Computed values

V3Al (P4/mmm); WC; density of states N(E) averaged over approximately E<sub>F</sub> ± 0.2 eV: 0.736 states/eV per atom; ⟨v<sub>F</sub>⟩: 2.795 10⁵ m/s
Nb2MoRu4Ir (P4/mmm); MACE-MPA-0 (machine-learned potential); cell volume per atom: 15.4 Å³/atom